AsCdPSi (space group I212121), (001) slab, terminated by a half-occupied layer of As over CdSi by DFT (r2SCAN) -> onset of empty surface states below the bulk CB edge 0.43 eV, isotropic surface stress f (tensile positive) 1.4 N/m
rhombohedral yttrium oxyfluoride, C on the O site by hybrid DFT (HSE06) (remark: further charges may be stable) -> trap level Et − Ev (-/2-) 4.28 eV, trap depth Ec − Et (-/2-) 2.36 eV